First-principles data

| Formula | Symmetry | Case | Functional | Remark | Result |
|---|---|---|---|---|---|
| 4H-SiC | P63mc, No. 186 | substitutional Al on the C site (Al_{C}), 4H polytype, charge -1, on the C site with 4 Si at 1.89 Å, atom: Al with 4 Si at 2.17 to 2.18 Å, part of the defect | r²SCAN ΔSCF | such values missed their lab check, which had only other elements; metastable, as the same atoms form a lower defect | Al 2p core-level binding energy shift relative to substitutional Al on the Si site in charge state -1 -3.19 eV; Al 2p initial-state CLS vs. Al_Si (q = -1) -2.54 eV; final-state screening term in ΔEB(Al 2p) relative to Al_Si(q = -1) -0.65 eV |
| P-for-Si substitutional defect at the coincidence heterointerface between C54 TiSi2(001) and two stacked graphene sheets | - | substituting for Si 1.7 Å from the interface plane, one solute atom per 0.59 nm², matched at 1:4 surface cells, rotated by 0.1°, graphene strained by -2.8% and -3.4%, with a the shortest axis and c the longest | r²SCAN+rVV10 | not checked against measurements; an idealized interface, with no sites tried inside the graphene | segregation energy relative to a substitutional site in bulk TiSi2 (negative = favorable segregation) -0.30 eV |
| ordered Hf0.5Zr0.5O2 | Pc, No. 7 | Mg–W complex (Mg_{Hf}–W_{Hf}), polar orthorhombic phase, Hf and Zr in alternate (001) planes, charge -2, spin 1, about C1 symmetry, nucleus: O with 1 W at 2.06 Å, 1 Hf at 2.13 Å and 1 Zr at 2.14 Å, 2.06 Å from the atom with the most spin | r²SCAN on HSE06 geometries | - | nuclear quadrupole coupling constant of ¹⁷O 2.59 MHz; Voronoi atomic spin population ρ 0.076 electrons |
| O on N's site with added H near the interface of Al2O3 on GaN(0001) | - | interface 1 (Al2O3 on Ga-polar GaN(0001)), 4.1 Å into the GaN | HSE06 | one site in one model; the passivant doesn't stay bonded at the defect; not checked against measurements | H binding energy, interstitial reference 5.1 Å into the GaN (positive = bound), n-type limit with EF at the GaN CBM 1.10 eV |
| aqueous conversion of [Ru(C2H7NO)2(H2O)2]²⁺ (octahedral, singlet, ligand bound by 2 alcohol OH and 2 amine N, protonated at coordinated alcohol O ×2) to [Ru(C2H7NO)2(H2O)4]²⁺ (octahedral, singlet, ligand bound by 2 amine N, protonated at alcohol O ×2) | - | balanced by liquid water; ligand, in any protonation state: ethanolamine | PBE0-D3(BJ)/SMD//B3LYP-D4 with no outer waters | not checked against measurements | ΔG⦵ at 25 °C 35.2 kJ/mol |
| Co(CO)3(NO) adsorbed on TiN(111), with a full layer of NH in the places of the next N | - | coverage 1.08 per nm², intact | rev-vdW-DF2 | not checked against measurements; an idealized termination | electronic adsorption energy ΔE_ads, exothermic negative -0.47 eV |
| Si-doped GaP (F-43m, 3.9×10²⁰ cm⁻³, 1.56% of P sites substituted) | - | regularly spaced neutral dopants, constrained to the pristine r2SCAN cell | r2SCAN | not checked against measurements | spin–orbit coupling (SOC) contribution to the depth of EF below the valence band top for the pure host with rigid bands at the same hole density 0.026 eV |
| Ga2O3 (amorphous) | - | Ga atom (bonded to 5 O; 3.77 Å from the defect) at an O vacancy holding one H (charge -1; as H on metal; the missing O was bonded to 3 Ga; nearest metals Ga at 1.7 Å, Ga at 1.9 Å, Ga at 2.1 Å, Ga at 3.1 Å and Ga at 3.3 Å) | HSE06 on r²SCAN geometries | such values missed their lab check; a learned potential made the glass; metals trap two of the electrons; includes a lasting rearrangement of the glass; the sign means little, as η is near 1 | NQCC C_Q for Ga-71 31.8 MHz |
| amorphous SiO2 on amorphous InGaZnO4 (model 2) | - | Zn atom (bonded to 4 O at 1.93 to 2.15 Å; 3.7 Å from the defect's centre; 1.1 Å into the amorphous InGaZnO4 from the interface) at an O vacancy with added H (charge +3; 2.4 Å into the amorphous InGaZnO4 from the interface) in a stack | PBEsol ΔSCF on HSE06 geometries | atoms' shifts narrowly missed their lab check; one small model of the interface; includes a wider rearrangement of the stack; an unsure alignment; atoms move off their sites; the passivant doesn't stay bonded at the defect | Zn 2p core-level shift relative to the same atom in the defect-free structure 0.08 eV; initial-state Zn 2p binding energy shift relative to the same atom in the defect-free structure 0.01 eV; Zn 2p chemical shift due to final-state effects, relative to the same atom in the defect-free system 0.07 eV |
| atomic Cl adsorbed on Al/Cu-terminated θ-CuAl2(101) | - | - | RPBE//rev-vdW-DF2 | the same calculation in rev-vdW-DF2 missed its lab check | adsorbate binding energy (negative = attractive) -3.43 eV; formation energy referenced to gas-phase HCl and H2 -1.22 eV |
| N2H4* → NH2NH* + H* on Ru(10-15) at a DMBD precoverage of 1.2 nm⁻² | - | 1.69 nm² cell, dmbd: 2,3-dimethylbutadiene | rev-vdW-DF2 | this method missed its lab check on clean surfaces' barriers | activation energy from the adsorbed reactant 0.62 eV; reverse activation barrier from the separately adsorbed products 1.17 eV |
| HfSiO4/Si(001) interface with a nearby oxygen vacancy | - | defect 2.7 Å deep in amorphous HfSiO4 from its interface (no. 1) with the top surface of (001)-oriented Si, at a site with bonds to 2 Hf and 1 Si | HSE06 | one site in one model; one charge is only metastable; includes a wider rearrangement of the stack; not converged with the cell's size; a lower structure may be missing; this method missed its lab check | +2/+1 CTL with respect to the VBM of Si 1.14 eV; depth of the (+2/+1) transition level below the Si conduction band edge -0.01 eV; ε(+2/+1) − E_VBM, a-HfSiO4 3.96 eV; (+2/+1) charge transition level below the CBM of amorphous HfSiO4 1.94 eV |
| interstitial H in amorphous In-Ga oxide (In:Ga = 1:5) | - | mean over sites | HISS + transition-state theory with r²SCAN prefactors | a learned potential made the glass; not checked against measurements; in r2SCAN it would probably ionise first at some sites | base-10 logarithm of the transition-state-theory rate (per second) of the lowest-barrier H hop between metal neighbors, q = -1, 100 °C 1.2 |
| YF3(010) surface with one added formula unit of YF3 | - | reaction Y* + 3 F* + Hacac(g) → YF2(acac)(g) + HF(g) at the added Y atom (originally bonded to 6 F), lateral cell area of 1.66 nm² | rev-vdW-DF2//r²SCAN+rVV10 | r2SCAN+rVV10 missed its lab check on which materials etch | total reaction energy per atom removed 2.25 eV |
| first intermediate in the aqueous cleavage of the Si-H bond of SiH3-H by water (helped by NH3) | - | 3 further explicit waters, etchant at 1 mol/L, associative path; at this point: adduct | ωB97M-V/SMD//B3LYP-D4 | - | Wiberg bond index of the Si–H bond to the leaving group 0.80; charge of the central Si in Knizia's intrinsic atomic orbital scheme 0.66 e; net atomic charge of the leaving H from IAO population analysis -0.29 e; Wiberg bond index (WBI) for the new Si-O bond 0.33 |
| hafnium substituting for indium near the interface of amorphous HfO2 on amorphous In3GaZn2O8 | - | 2.4 Å from interface 1 in a-In3GaZn2O8, coordinated by 6 O | HSE06 | one site in one model; shallow levels aren't counted | q for E_VBM ≤ EF ≤ E_CBM in a-In3GaZn2O8 1 e |
| initially bare Rh(100), after adsorbing 20.9 F per nm² | - | reaction HF(g) → F(surface) + 1/2 H2(g), 1.15 nm² cell | RPBE//r²SCAN+rVV10 | r2SCAN+rVV10 missed its lab check; a rebuilt layer, which a real surface needn't reach; its electronic state is in doubt; r2SCAN+rVV10's magnetism here may be an artefact | mean energy of reaction for building up this coverage from zero 0.74 eV |
| TiO2-terminated tetragonal SrTiO3(001), initially bare, with 0.8 O per nm² each replaced by 2 Br | - | reaction O(surface) + 2 HBr(g) → 2 Br(surface) + H2O(g), lateral cell area of 1.21 nm² | rev-vdW-DF2//r²SCAN+rVV10 | not checked against measurements | mean energy of reaction for building up this coverage from zero -1.98 eV |
| Ge DB backed by three Ge atoms near the Ge(111)/GeO2 interface | - | 1.0 Å into the Ge from interface 1, total charge 0, reaction: Ge• + H2 → Ge-H + H | r²SCAN+rVV10 + transition-state theory with a kT/h prefactor | one path at one site in one model; the released atom ends up bonded, not free; may include a change elsewhere in the stack; not checked against measurements | decadic logarithm of the ZPVE-corrected rate constant of the reverse reaction in s⁻¹ at 125 °C 3.8; decadic logarithm of the ZPVE-corrected rate constant of the reverse reaction in s⁻¹ at 400 °C 7.8 |
| InP | F-43m, No. 216 | Be on In's site at the P core of the perfect 60° dislocation, Burgers vector 1/2⟨110⟩, line along ⟨110⟩, glide plane (111), core structure: glide set, with a 5/7 ring and a single period, one defect per 16.7 Å of line | HSE06 on r²SCAN geometries | not checked against measurements; includes the potential of a charged line, which depends on the cell | charge transition level ε(+1/-1) at the dislocation core, relative to the bulk VBM 1.07 eV |
| TaSi2 | P6222, No. 180 | interstitial Pd (Pd_{i}) | r2SCAN | not checked against measurements | solution energy of Pd relative to bulk Pd 3.09 eV |
| Si0.5Ge0.5(100)-(2×1), with one H on each dimer atom | - | etch step (*Si)GeF3 + HF(g) → *SiH + GeF4(g) (HF breaking the last Ge-Si back bond; once the site has reacted with 2 HF), at the Ge that starts bonded to F at 1.73, F at 1.75, F at 1.75 and Si at 2.39 Å, whose 2.39 Å bond breaks, 1.22 nm² cell | HSE06-D3(BJ)//r²SCAN+rVV10 with a ωB97M-V cluster correction | not checked against measurements; one random arrangement of the alloy | ΔE_ads prior to reaction (< 0 when bound) -0.36 eV |
| ZrSiO4 | I41/amd, No. 141 | oxygen–silicon divacancy (Vac_{O}–Vac_{Si}), charge -1, spin 1/2, about C1 symmetry, nucleus: Zr with 8 O at 1.92 to 2.38 Å, 4.51 Å from the atom with the most spin | PBEsol on HSE06 geometries | this charge is never the stable one | Voronoi atomic spin population ρ 0.005 electrons |
| dissociation step *CCCC → *CCC + *C on the (110) facet of CoAl terminated by both Al and Co | - | - | rev-vdW-DF2 | not checked against measurements; the program warned about an electronic state | energy change of the surface reaction, each species adsorbed on its own -0.02 eV |
| α-quartz SiO2 | P3221 | F on O's site next to a vacancy of O, net spin 1 μB at charge +2 and 0 μB at charge +1, in a metastable form at charge +2 | HISS | one charge is never the lowest (negative U); the pair isn't bound at some charges; such barriers missed their lab check, and real ones can be far lower | classical hole capture barrier at charge +1 from the configuration coordinate diagram 0.34 eV |
| amorphous In-Ga-Zn-O (In:Ga:Zn = 1:3:6) | - | H atom (neighbours Ga at 1.64 Å (which has 3 O), In at 2.06 Å (5 O); nearest O at 2.52 and 2.70 Å) at an O vacancy with one H 2.8 Å away (charge 0; as H on metal; the missing O was bonded to 2 In, 1 Ga and 1 Zn; the metals nearest to the vacant site are In at 1.2 Å, Zn at 1.9 Å, Ga at 2.5 Å, In at 3.2 Å and Zn at 3.4 Å) | HSE06 on r²SCAN geometries | not checked against measurements; a learned potential made the glass; it may ionize in a larger cell; this form is never the stable one in HSE06 | A_iso(¹H) 17.6 MHz; ¹H hyperfine coupling tensor principal component (smallest in magnitude) 15.9 MHz; A_mid(¹H) (hyperfine principal value of intermediate magnitude) 16.1 MHz; largest-magnitude principal value of the ¹H hyperfine tensor 20.6 MHz |
| the reaction Al(C2H5)F2* → AlF2* + C2H5* on Al-terminated NiAl(100) | - | - | harmonic transition-state theory on RPBE//rev-vdW-DF2 | - | log10 of the forward rate coefficient in s⁻¹ at 200 °C 5.3; log10 of the forward rate coefficient in s⁻¹ at 300 °C 6.6; log10 of the forward rate coefficient in s⁻¹ at 400 °C 7.4; log10 of the backward rate constant in site⁻¹ s⁻¹ at 300 °C and unit coverages 6.6; reactive sticking coefficient at 300 °C (log10) 0.0 |
| solid Hf2(NMe2)8 | - | molecular crystal, space group C2/c, 2 formula units per primitive cell | r²SCAN+rVV10//rev-vdW-DF2 | the same calculation in rev-vdW-DF2 missed its lab check on differences between like compounds; melting and decomposition are ignored; a very soft mode may overstate the entropy and pressure | log10 of the vapor pressure in Pa at 25 °C 0.8 |
| parallel bilayer of GaSe-type AlS on PtS2 in AbC BccB stacking | - | stacking sequence read from the bottom up, capital letters denote anions, lattice-matched by strain | HSE06-D3(BJ) on r²SCAN+rVV10 geometries | not checked against measurements | change in electrostatic potential from the bottom vacuum to the top vacuum 70.1 mV |
| clean C54-TiSi2(001) | - | F atom (in F4Ta; bonded to Ta; one of 2 alike) of reacted TaF5 (split into F4Ta (on Si and Ti) and F (on Ti)), adsorbate coverage of 0.64 per nm² | r²SCAN+rVV10 | the thin slab distorts; the surface is metastable, as it has a lower form; other products may be lower | fluorine–tantalum bond length 1.88 Å; perpendicular height above the outermost heavy atom of the adsorbate-free substrate 3.0 Å |
| NH2/NH-terminated β-Si3N4(0001) (6.0 NH2 nm⁻², 6.0 NH nm⁻²) | - | band of the antisymmetric N-H stretch of NH2 bonded to Hf (the higher in wavenumber of 2 such; one mode per cell) at the reacting site before the step N-HfCl(NH2)2* + NH3 → N-Hf(NH2)3* + HCl (earlier: HfCl4 binds at N-H and loses Cl as HCl, then NH3 replaces the grafted group's Cl with NH2, releasing HCl (twice)), lateral cell size 1.5 nm² | rev-vdW-DF2 | such values missed their lab check in r2SCAN+rVV10 | harm. freq. 3476 cm^-1 |
| the gas-phase ligand exchange Pt(CH3)2F4 + Al(CH3)3 → Pt(CH3)3F3 + Al(CH3)2F | - | - | ωB97X-D3(BJ) | a species has a lower, rearranged form | ΔS_rxn at 298 K and 1 bar 1.6 J/(mol K); zero-point energy correction to the reaction enthalpy 10.2 kJ/mol |